Relaxed structures from a DFT study of the reaction O-Ga(NMe2)2* + H2O → O-Ga(NMe2)(OH)* + HNMe2 (co-reactant's ligand exchange; following O-H* + Ga(NMe2)3 → O-Ga(NMe2)2* + HNMe2; the grafted Ga is bonded to one O and one OH of the surface) on hydroxylated rutile SnO2(110), with 4.7 terminal OH and 4.7 bridging OH per nm²

They can include metastable forms and reference structures, such as a clean host or a free molecule. Learned potentials proposed many of the starting structures, and made any amorphous part.

A slab (C4GaH35N2O108Sn48), relaxed in r2SCAN+rVV10 with the first 90 atoms held:
198
Lattice="11.7086 0 0 4.0184 10.9974 0 0 0 32.5" pbc="T T F"
H 0.828 0.143 6.003
H 3.453 1.976 6.006
H 6.062 3.806 6
H 8.692 5.643 6.003
H 11.317 7.475 6.007
H 13.927 9.304 6.001
O 2.922 1.295 6.444
O 5.537 3.125 6.444
O 8.164 4.962 6.444
O 10.786 6.794 6.445
O 13.402 8.622 6.445
O 4.319 10.459 6.444
H 6.565 1.755 6.693
H 9.187 3.588 6.692
H 11.807 5.422 6.694
H 2.718 7.256 6.695
H 5.341 9.089 6.694
H 7.963 10.921 6.693
O 7.095 1.01 7.107
O 9.716 2.843 7.107
O 12.337 4.676 7.109
O 3.249 6.51 7.108
O 5.871 8.343 7.108
O 8.492 10.176 7.108
O 9.669 0.12 8.24
O 12.29 1.953 8.241
O 3.202 3.786 8.242
O 5.824 5.618 8.24
O 8.445 7.452 8.241
O 11.066 9.284 8.242
Sn 2.659 1.777 8.392
Sn 5.279 3.61 8.392
Sn 7.901 5.443 8.391
Sn 10.522 7.275 8.392
Sn 13.143 9.109 8.392
Sn 4.056 10.942 8.392
Sn 8.5 1.793 8.464
Sn 11.122 3.626 8.466
Sn 2.034 5.459 8.466
Sn 4.655 7.292 8.465
Sn 7.277 9.125 8.466
Sn 9.898 10.958 8.466
O 4.719 1.633 8.638
O 7.339 3.466 8.635
O 9.961 5.299 8.638
O 12.582 7.132 8.638
O 3.494 8.965 8.635
O 6.116 10.798 8.637
O 7.262 0.776 9.745
O 9.883 2.609 9.745
O 12.504 4.442 9.746
O 3.417 6.274 9.746
O 6.038 8.107 9.745
O 8.659 9.94 9.746
O 11.658 0.071 10.449
O 5.192 3.738 10.449
O 7.813 5.57 10.449
O 2.571 1.904 10.45
O 10.434 7.403 10.45
O 13.056 9.236 10.45
Sn 1.314 0.911 11.747
O 5.114 1.058 11.712
Sn 3.936 2.744 11.747
O 7.735 2.891 11.712
Sn 6.556 4.577 11.747
O 10.356 4.724 11.713
Sn 9.178 6.41 11.747
O 12.977 6.557 11.713
Sn 11.799 8.243 11.747
O 3.89 8.39 11.713
Sn 14.42 10.076 11.748
O 6.511 10.223 11.714
Sn 7.173 0.904 11.802
Sn 9.794 2.737 11.802
Sn 12.415 4.57 11.802
Sn 3.328 6.403 11.802
Sn 5.949 8.236 11.802
Sn 8.57 10.069 11.802
O 9.226 0.759 11.857
O 11.847 2.592 11.857
O 2.76 4.425 11.858
O 5.381 6.258 11.858
O 8.002 8.091 11.858
O 10.623 9.924 11.857
O 2.657 1.782 13.054
O 5.278 3.615 13.054
O 7.899 5.448 13.054
O 10.52 7.28 13.054
O 13.141 9.114 13.054
O 4.054 10.947 13.054
O 7.123 0.966 13.841
O 9.75 2.807 13.842
O 12.38 4.638 13.85
O 3.29 6.46 13.856
O 5.91 8.292 13.856
O 8.521 10.119 13.85
Sn 5.836 0.008 15.142
Sn 11.702 0.007 15.102
O 9.644 0.163 15.057
Sn 2.606 1.846 15.1
Sn 8.468 1.839 15.13
O 12.261 1.993 15.056
Sn 5.234 3.676 15.092
Sn 11.098 3.679 15.139
O 3.177 3.83 15.08
Sn 7.856 5.511 15.101
O 5.804 5.655 15.074
Sn 10.477 7.347 15.099
O 8.424 7.489 15.075
Sn 13.102 9.178 15.106
O 11.044 9.328 15.077
O 4.663 1.694 15.172
O 7.295 3.526 15.181
O 9.913 5.36 15.193
Sn 13.713 5.515 15.172
O 12.532 7.195 15.177
Sn 4.629 7.341 15.167
O 3.449 9.023 15.177
Sn 7.238 9.168 15.175
O 6.068 10.857 15.177
O 7.18 0.892 16.431
O 9.817 2.708 16.431
O 12.419 4.543 16.466
O 3.354 6.383 16.468
O 5.979 8.184 16.481
O 8.603 10.031 16.457
O 5.19 3.749 17.148
O 11.64 0.095 17.156
O 2.525 1.939 17.154
O 7.799 5.598 17.174
O 10.425 7.423 17.165
O 13.06 9.265 17.165
O 5.074 1.109 18.291
O 12.927 6.605 18.278
O 6.457 10.263 18.31
Sn 3.903 2.781 18.411
O 7.734 2.967 18.401
Sn 6.52 4.616 18.428
Sn 9.165 6.448 18.439
Sn 11.792 8.285 18.429
O 3.879 8.463 18.394
O 9.155 0.749 18.495
Sn 1.28 0.932 18.454
Sn 7.115 0.962 18.472
Sn 9.779 2.737 18.462
Sn 12.385 4.632 18.533
O 10.275 4.732 18.463
Sn 3.284 6.473 18.531
Sn 8.524 10.127 18.516
Sn 14.421 10.124 18.476
O 11.836 2.642 18.596
O 2.764 4.454 18.597
O 5.346 6.266 18.613
O 8.026 8.123 18.591
Sn 5.931 8.28 18.57
O 10.608 9.95 18.651
O 11.613 0.191 19.82
O 2.716 1.729 19.775
O 5.307 3.57 19.792
O 7.851 5.513 19.817
O 10.569 7.231 19.813
O 13.181 9.062 19.803
H 3.25 0.978 20.177
H 5.833 2.834 20.204
H 13.709 8.313 20.219
H 11.073 6.516 20.269
H 8.278 4.915 20.445
O 6.933 1.431 20.452
O 9.646 2.449 20.547
O 12.295 4.999 20.498
O 2.963 6.888 20.48
O 5.99 8.515 20.539
O 8.262 10.59 20.469
H 8.745 2.095 20.713
H 2.347 6.215 20.82
H 6.412 0.761 20.916
H 7.682 9.918 20.865
H 12.246 4.135 20.982
H 5.242 8.077 20.963
Ga 10.98 1.235 21.314
H 12.317 10.841 21.624
N 12.132 2.532 22.042
H 2.132 1.278 22.058
N 10.159 0.117 22.543
H 2.438 2.947 22.539
H 12.882 9.448 22.545
C 12.855 10.547 22.522
C 1.714 2.124 22.598
H 10.468 3.689 22.635
C 11.416 3.335 23.04
H 12.014 4.215 23.308
H 12.273 10.874 23.4
H 15.102 9.541 23.612
H 0.23 0.092 23.659
H 1.63 1.837 23.657
C 14.967 10.632 23.651
H 11.212 2.779 23.969
H 14.482 10.862 24.612

A slab (C4GaH37N2O109Sn48), relaxed in r2SCAN+rVV10 with the first 90 atoms held:
201
Lattice="11.7086 0 0 4.0184 10.9974 0 0 0 32.5" pbc="T T F"
H 0.828 0.143 6.003
H 3.453 1.976 6.006
H 6.062 3.806 6
H 8.692 5.643 6.003
H 11.317 7.475 6.007
H 13.927 9.304 6.001
O 2.922 1.295 6.444
O 5.537 3.125 6.444
O 8.164 4.962 6.444
O 10.786 6.794 6.445
O 13.402 8.622 6.445
O 4.319 10.459 6.444
H 6.565 1.755 6.693
H 9.187 3.588 6.692
H 11.807 5.422 6.694
H 2.718 7.256 6.695
H 5.341 9.089 6.694
H 7.963 10.921 6.693
O 7.095 1.01 7.107
O 9.716 2.843 7.107
O 12.337 4.676 7.109
O 3.249 6.51 7.108
O 5.871 8.343 7.108
O 8.492 10.176 7.108
O 9.669 0.12 8.24
O 12.29 1.953 8.241
O 3.202 3.786 8.242
O 5.824 5.618 8.24
O 8.445 7.452 8.241
O 11.066 9.284 8.242
Sn 2.659 1.777 8.392
Sn 5.279 3.61 8.392
Sn 7.901 5.443 8.391
Sn 10.522 7.275 8.392
Sn 13.143 9.109 8.392
Sn 4.056 10.942 8.392
Sn 8.5 1.793 8.464
Sn 11.122 3.626 8.466
Sn 2.034 5.459 8.466
Sn 4.655 7.292 8.465
Sn 7.277 9.125 8.466
Sn 9.898 10.958 8.466
O 4.719 1.633 8.638
O 7.339 3.466 8.635
O 9.961 5.299 8.638
O 12.582 7.132 8.638
O 3.494 8.965 8.635
O 6.116 10.798 8.637
O 7.262 0.776 9.745
O 9.883 2.609 9.745
O 12.504 4.442 9.746
O 3.417 6.274 9.746
O 6.038 8.107 9.745
O 8.659 9.94 9.746
O 11.658 0.071 10.449
O 5.192 3.738 10.449
O 7.813 5.57 10.449
O 2.571 1.904 10.45
O 10.434 7.403 10.45
O 13.056 9.236 10.45
Sn 1.314 0.911 11.747
O 5.114 1.058 11.712
Sn 3.936 2.744 11.747
O 7.735 2.891 11.712
Sn 6.556 4.577 11.747
O 10.356 4.724 11.713
Sn 9.178 6.41 11.747
O 12.977 6.557 11.713
Sn 11.799 8.243 11.747
O 3.89 8.39 11.713
Sn 14.42 10.076 11.748
O 6.511 10.223 11.714
Sn 7.173 0.904 11.802
Sn 9.794 2.737 11.802
Sn 12.415 4.57 11.802
Sn 3.328 6.403 11.802
Sn 5.949 8.236 11.802
Sn 8.57 10.069 11.802
O 9.226 0.759 11.857
O 11.847 2.592 11.857
O 2.76 4.425 11.858
O 5.381 6.258 11.858
O 8.002 8.091 11.858
O 10.623 9.924 11.857
O 2.657 1.782 13.054
O 5.278 3.615 13.054
O 7.899 5.448 13.054
O 10.52 7.28 13.054
O 13.141 9.114 13.054
O 4.054 10.947 13.054
O 7.118 0.975 13.847
O 9.745 2.814 13.845
O 12.374 4.632 13.849
O 3.281 6.457 13.846
O 5.907 8.298 13.841
O 8.523 10.145 13.848
O 9.646 0.17 15.04
O 11.029 9.329 15.042
Sn 11.693 0.013 15.108
Sn 2.604 1.842 15.102
Sn 8.469 1.846 15.147
O 12.261 1.992 15.054
Sn 5.23 3.683 15.092
O 3.171 3.822 15.067
Sn 7.859 5.519 15.099
O 5.804 5.665 15.056
Sn 4.619 7.341 15.14
Sn 10.48 7.351 15.118
O 8.427 7.499 15.056
Sn 7.249 9.178 15.136
Sn 13.091 9.182 15.096
Sn 5.84 0.01 15.166
O 4.663 1.695 15.186
O 7.292 3.534 15.187
Sn 11.092 3.679 15.151
O 9.916 5.367 15.194
Sn 13.705 5.507 15.167
O 12.531 7.19 15.169
O 3.449 9.026 15.17
O 6.061 10.854 15.187
O 7.21 0.854 16.441
O 9.832 2.701 16.447
O 3.365 6.362 16.445
O 5.99 8.2 16.431
O 12.434 4.523 16.467
O 8.569 10.029 16.471
O 5.154 3.793 17.137
O 13.018 9.289 17.117
O 11.618 0.109 17.176
O 2.513 1.911 17.164
O 7.803 5.646 17.159
O 10.422 7.476 17.191
O 5.069 1.124 18.253
O 7.683 2.952 18.252
O 12.951 6.614 18.286
O 3.873 8.44 18.304
Sn 3.902 2.784 18.405
Sn 6.537 4.616 18.404
O 10.314 4.776 18.361
Sn 1.254 0.948 18.469
Sn 7.131 0.96 18.49
Sn 9.743 2.803 18.499
Sn 12.383 4.642 18.538
Sn 3.279 6.466 18.504
Sn 9.173 6.469 18.453
Sn 5.913 8.258 18.462
Sn 11.82 8.318 18.503
Sn 8.524 10.144 18.542
Sn 14.357 10.102 18.457
O 6.438 10.237 18.463
O 9.198 0.825 18.608
O 2.743 4.442 18.585
O 5.381 6.279 18.571
O 10.573 9.969 18.637
O 11.813 2.638 18.703
O 7.97 8.127 18.706
O 2.688 1.766 19.793
O 5.308 3.583 19.774
O 7.916 5.419 19.798
O 10.563 7.236 19.832
O 13.146 9.159 19.75
O 4.063 10.928 19.816
H 3.252 1.053 20.209
H 5.835 2.843 20.184
H 8.418 4.672 20.218
H 11.107 6.504 20.241
O 6.898 1.442 20.455
O 9.323 3.124 20.486
O 12.265 5.18 20.479
O 3.321 6.645 20.503
O 8.389 10.718 20.485
O 5.488 8.305 20.558
H 8.61 2.505 20.725
H 4.859 7.554 20.691
H 6.315 0.784 20.864
H 2.612 6.092 20.864
H 7.712 10.261 21.009
H 11.995 4.468 21.095
H 14.082 8.961 21.228
Ga 4.697 9.893 21.211
H 9.751 0.24 21.541
H 10.491 3.171 21.661
N 14.644 9.377 22.004
H 1.341 1.594 22.119
O 11.255 3.289 22.283
N 5.99 10.587 22.312
C 13.926 10.608 22.414
C 1.904 0.956 22.799
H 3.568 7.524 22.77
H 12.955 10.346 22.84
H 2.914 1.376 22.894
H 6.708 8.685 22.858
H 10.908 3.821 23.003
C 14.769 8.421 23.119
H 10.5 0.154 23.152
C 6.667 9.704 23.247
H 7.7 10.043 23.407
H 13.778 8.148 23.491
H 1.427 1.021 23.79
H 3.629 8.881 23.928
H 6.182 9.682 24.237

A slab (C4GaH37N2O109Sn48), relaxed in r2SCAN+rVV10 with the first 90 atoms held:
201
Lattice="11.7086 0 0 4.0184 10.9974 0 0 0 32.5" pbc="T T F"
H 0.828 0.143 6.003
H 3.453 1.976 6.006
H 6.062 3.806 6
H 8.692 5.643 6.003
H 11.317 7.475 6.007
H 13.927 9.304 6.001
O 2.922 1.295 6.444
O 5.537 3.125 6.444
O 8.164 4.962 6.444
O 10.786 6.794 6.445
O 13.402 8.622 6.445
O 4.319 10.459 6.444
H 6.565 1.755 6.693
H 9.187 3.588 6.692
H 11.807 5.422 6.694
H 2.718 7.256 6.695
H 5.341 9.089 6.694
H 7.963 10.921 6.693
O 7.095 1.01 7.107
O 9.716 2.843 7.107
O 12.337 4.676 7.109
O 3.249 6.51 7.108
O 5.871 8.343 7.108
O 8.492 10.176 7.108
O 9.669 0.12 8.24
O 12.29 1.953 8.241
O 3.202 3.786 8.242
O 5.824 5.618 8.24
O 8.445 7.452 8.241
O 11.066 9.284 8.242
Sn 2.659 1.777 8.392
Sn 5.279 3.61 8.392
Sn 7.901 5.443 8.391
Sn 10.522 7.275 8.392
Sn 13.143 9.109 8.392
Sn 4.056 10.942 8.392
Sn 8.5 1.793 8.464
Sn 11.122 3.626 8.466
Sn 2.034 5.459 8.466
Sn 4.655 7.292 8.465
Sn 7.277 9.125 8.466
Sn 9.898 10.958 8.466
O 4.719 1.633 8.638
O 7.339 3.466 8.635
O 9.961 5.299 8.638
O 12.582 7.132 8.638
O 3.494 8.965 8.635
O 6.116 10.798 8.637
O 7.262 0.776 9.745
O 9.883 2.609 9.745
O 12.504 4.442 9.746
O 3.417 6.274 9.746
O 6.038 8.107 9.745
O 8.659 9.94 9.746
O 11.658 0.071 10.449
O 5.192 3.738 10.449
O 7.813 5.57 10.449
O 2.571 1.904 10.45
O 10.434 7.403 10.45
O 13.056 9.236 10.45
Sn 1.314 0.911 11.747
O 5.114 1.058 11.712
Sn 3.936 2.744 11.747
O 7.735 2.891 11.712
Sn 6.556 4.577 11.747
O 10.356 4.724 11.713
Sn 9.178 6.41 11.747
O 12.977 6.557 11.713
Sn 11.799 8.243 11.747
O 3.89 8.39 11.713
Sn 14.42 10.076 11.748
O 6.511 10.223 11.714
Sn 7.173 0.904 11.802
Sn 9.794 2.737 11.802
Sn 12.415 4.57 11.802
Sn 3.328 6.403 11.802
Sn 5.949 8.236 11.802
Sn 8.57 10.069 11.802
O 9.226 0.759 11.857
O 11.847 2.592 11.857
O 2.76 4.425 11.858
O 5.381 6.258 11.858
O 8.002 8.091 11.858
O 10.623 9.924 11.857
O 2.657 1.782 13.054
O 5.278 3.615 13.054
O 7.899 5.448 13.054
O 10.52 7.28 13.054
O 13.141 9.114 13.054
O 4.054 10.947 13.054
O 7.119 0.976 13.849
O 9.745 2.813 13.847
O 12.37 4.628 13.848
O 3.282 6.459 13.842
O 5.91 8.299 13.842
O 8.523 10.145 13.849
O 9.647 0.17 15.042
O 11.03 9.328 15.043
Sn 11.693 0.012 15.111
Sn 2.603 1.841 15.1
O 12.259 1.991 15.058
Sn 5.229 3.683 15.09
O 3.17 3.822 15.063
Sn 7.861 5.518 15.097
O 5.805 5.666 15.055
Sn 4.622 7.342 15.134
Sn 10.481 7.352 15.12
O 8.428 7.499 15.059
Sn 7.251 9.178 15.14
Sn 13.091 9.184 15.099
Sn 5.84 0.01 15.167
O 4.663 1.696 15.187
Sn 8.468 1.847 15.152
O 7.29 3.534 15.186
Sn 11.089 3.677 15.156
O 9.918 5.367 15.194
Sn 13.703 5.506 15.152
O 12.533 7.191 15.171
O 3.448 9.024 15.17
O 6.061 10.854 15.187
O 7.213 0.847 16.442
O 3.364 6.355 16.432
O 5.985 8.203 16.433
O 9.826 2.707 16.455
O 12.436 4.532 16.464
O 8.573 10.026 16.475
O 5.149 3.798 17.134
O 13.019 9.291 17.124
O 11.62 0.1 17.18
O 2.509 1.916 17.16
O 7.812 5.644 17.154
O 10.432 7.472 17.197
O 5.07 1.125 18.237
O 7.675 2.947 18.231
O 12.967 6.618 18.314
O 3.858 8.426 18.303
Sn 3.904 2.779 18.393
Sn 6.545 4.614 18.395
O 10.323 4.785 18.378
Sn 1.252 0.954 18.472
Sn 7.128 0.961 18.492
Sn 9.738 2.807 18.516
Sn 12.379 4.637 18.529
Sn 3.287 6.46 18.476
Sn 9.17 6.472 18.456
Sn 5.908 8.264 18.467
Sn 11.823 8.323 18.511
Sn 8.521 10.146 18.55
Sn 14.36 10.104 18.468
O 6.438 10.242 18.454
O 9.195 0.822 18.62
O 2.744 4.442 18.603
O 5.386 6.275 18.55
O 10.575 9.969 18.649
O 11.811 2.642 18.665
O 7.966 8.129 18.708
O 2.696 1.772 19.788
O 5.294 3.604 19.777
O 7.915 5.413 19.79
O 10.553 7.248 19.836
O 13.168 9.135 19.764
O 4.079 10.924 19.815
H 3.272 1.059 20.194
H 5.821 2.861 20.19
H 8.423 4.664 20.216
H 11.067 6.509 20.257
O 6.865 1.462 20.446
O 9.291 3.153 20.474
O 12.206 5.08 20.506
O 3.374 6.526 20.524
O 5.43 8.305 20.533
O 8.384 10.739 20.48
H 4.74 7.587 20.617
H 8.575 2.541 20.718
H 13.023 5.536 20.762
H 3.749 5.676 20.796
H 6.277 0.806 20.853
H 7.672 10.336 21.02
Ga 4.74 9.929 21.23
H 14.095 9.066 21.273
H 9.816 0.344 21.57
H 10.665 2.8 21.616
H 11.975 3.501 21.712
N 14.676 9.468 22.04
O 11.519 2.728 22.079
H 1.697 1.518 22.272
N 6.157 10.454 22.283
C 13.99 10.72 22.45
H 6.694 8.455 22.692
H 3.541 7.593 22.802
C 2.227 0.785 22.876
H 13.024 10.48 22.897
H 3.282 1.081 22.959
H 10.588 0.27 23.163
C 14.769 8.504 23.153
C 6.742 9.441 23.155
H 7.8 9.675 23.334
H 13.771 8.258 23.522
H 1.795 0.814 23.887
H 3.644 8.943 23.964
H 6.252 9.397 24.14

A slab (C4GaH37N2O109Sn48), relaxed in r2SCAN+rVV10 with the first 90 atoms held:
201
Lattice="11.7086 0 0 4.0184 10.9974 0 0 0 32.5" pbc="T T F"
H 0.828 0.143 6.003
H 3.453 1.976 6.006
H 6.062 3.806 6
H 8.692 5.643 6.003
H 11.317 7.475 6.007
H 13.927 9.304 6.001
O 2.922 1.295 6.444
O 5.537 3.125 6.444
O 8.164 4.962 6.444
O 10.786 6.794 6.445
O 13.402 8.622 6.445
O 4.319 10.459 6.444
H 6.565 1.755 6.693
H 9.187 3.588 6.692
H 11.807 5.422 6.694
H 2.718 7.256 6.695
H 5.341 9.089 6.694
H 7.963 10.921 6.693
O 7.095 1.01 7.107
O 9.716 2.843 7.107
O 12.337 4.676 7.109
O 3.249 6.51 7.108
O 5.871 8.343 7.108
O 8.492 10.176 7.108
O 9.669 0.12 8.24
O 12.29 1.953 8.241
O 3.202 3.786 8.242
O 5.824 5.618 8.24
O 8.445 7.452 8.241
O 11.066 9.284 8.242
Sn 2.659 1.777 8.392
Sn 5.279 3.61 8.392
Sn 7.901 5.443 8.391
Sn 10.522 7.275 8.392
Sn 13.143 9.109 8.392
Sn 4.056 10.942 8.392
Sn 8.5 1.793 8.464
Sn 11.122 3.626 8.466
Sn 2.034 5.459 8.466
Sn 4.655 7.292 8.465
Sn 7.277 9.125 8.466
Sn 9.898 10.958 8.466
O 4.719 1.633 8.638
O 7.339 3.466 8.635
O 9.961 5.299 8.638
O 12.582 7.132 8.638
O 3.494 8.965 8.635
O 6.116 10.798 8.637
O 7.262 0.776 9.745
O 9.883 2.609 9.745
O 12.504 4.442 9.746
O 3.417 6.274 9.746
O 6.038 8.107 9.745
O 8.659 9.94 9.746
O 11.658 0.071 10.449
O 5.192 3.738 10.449
O 7.813 5.57 10.449
O 2.571 1.904 10.45
O 10.434 7.403 10.45
O 13.056 9.236 10.45
Sn 1.314 0.911 11.747
O 5.114 1.058 11.712
Sn 3.936 2.744 11.747
O 7.735 2.891 11.712
Sn 6.556 4.577 11.747
O 10.356 4.724 11.713
Sn 9.178 6.41 11.747
O 12.977 6.557 11.713
Sn 11.799 8.243 11.747
O 3.89 8.39 11.713
Sn 14.42 10.076 11.748
O 6.511 10.223 11.714
Sn 7.173 0.904 11.802
Sn 9.794 2.737 11.802
Sn 12.415 4.57 11.802
Sn 3.328 6.403 11.802
Sn 5.949 8.236 11.802
Sn 8.57 10.069 11.802
O 9.226 0.759 11.857
O 11.847 2.592 11.857
O 2.76 4.425 11.858
O 5.381 6.258 11.858
O 8.002 8.091 11.858
O 10.623 9.924 11.857
O 2.657 1.782 13.054
O 5.278 3.615 13.054
O 7.899 5.448 13.054
O 10.52 7.28 13.054
O 13.141 9.114 13.054
O 4.054 10.947 13.054
O 7.122 0.97 13.848
O 9.743 2.805 13.845
O 12.371 4.64 13.843
O 3.289 6.471 13.849
O 5.905 8.299 13.853
O 8.525 10.129 13.851
Sn 11.701 0.014 15.104
O 9.647 0.166 15.054
Sn 2.604 1.847 15.108
Sn 8.465 1.84 15.146
O 12.259 1.996 15.051
Sn 5.23 3.678 15.1
Sn 11.088 3.679 15.141
O 3.177 3.827 15.066
Sn 7.852 5.513 15.098
Sn 13.715 5.515 15.146
O 5.799 5.656 15.061
Sn 10.474 7.349 15.092
O 8.418 7.492 15.062
Sn 13.099 9.183 15.101
O 11.043 9.331 15.061
Sn 5.843 0.011 15.157
O 4.664 1.695 15.192
O 7.289 3.526 15.192
O 9.91 5.361 15.177
O 12.535 7.199 15.181
Sn 4.629 7.343 15.163
O 3.447 9.027 15.19
Sn 7.24 9.173 15.164
O 6.065 10.859 15.178
O 9.816 2.701 16.445
O 12.448 4.526 16.434
O 7.198 0.876 16.456
O 3.363 6.358 16.455
O 5.981 8.187 16.472
O 8.593 10.035 16.457
O 10.403 7.451 17.14
O 11.634 0.123 17.165
O 2.516 1.935 17.171
O 5.164 3.768 17.166
O 7.778 5.607 17.16
O 13.032 9.308 17.159
O 5.082 1.119 18.324
O 10.314 4.792 18.267
O 12.948 6.628 18.251
O 6.452 10.277 18.304
Sn 3.893 2.771 18.425
O 7.699 2.945 18.403
Sn 6.524 4.616 18.439
Sn 9.151 6.461 18.422
Sn 11.772 8.286 18.411
O 3.856 8.452 18.35
Sn 14.407 10.131 18.447
Sn 1.265 0.935 18.493
Sn 7.136 0.947 18.514
Sn 9.763 2.807 18.489
Sn 12.374 4.652 18.476
Sn 3.286 6.461 18.512
Sn 5.914 8.29 18.547
Sn 8.516 10.132 18.514
O 9.2 0.813 18.619
O 11.838 2.651 18.628
O 2.73 4.445 18.635
O 5.348 6.265 18.623
O 7.994 8.123 18.617
O 10.591 9.939 18.602
O 11.66 0.008 19.828
O 2.701 1.734 19.809
O 5.285 3.585 19.813
O 7.919 5.431 19.8
O 10.552 7.247 19.78
O 13.147 9.097 19.791
H 3.217 0.994 20.241
H 11.075 6.492 20.186
H 13.662 8.38 20.248
H 5.782 2.886 20.287
H 8.423 4.714 20.253
O 11.994 5.078 20.429
O 6.981 1.13 20.528
O 9.633 3.258 20.495
O 2.862 6.763 20.464
O 5.878 8.462 20.53
O 8.293 10.575 20.474
H 10.438 3.753 20.736
H 6.276 0.532 20.826
H 5.019 8.833 20.775
H 12.816 5.351 20.863
H 7.731 9.899 20.884
H 3.662 6.948 20.972
H 12.386 2.665 21.1
H 8.637 0.718 21.309
H 9.582 1.957 21.3
Ga 11.231 0.073 21.7
O 9.502 1.011 21.68
C 12.546 2.549 22.169
H 12.827 9.508 22.237
N 14.932 9.357 22.346
H 1.841 2.941 22.387
N 0.731 1.164 22.563
H 11.824 3.197 22.697
H 13.434 7.922 22.714
C 13.6 9.003 22.814
H 5.237 9.041 22.915
H 4.204 7.615 23.034
C 4.231 8.706 23.17
H 13.459 9.259 23.875
C 0.907 1.018 23.994
H 4.065 8.888 24.244
H 1.907 1.362 24.289
H 4.829 10.976 24.303
H 11.888 1.613 24.572
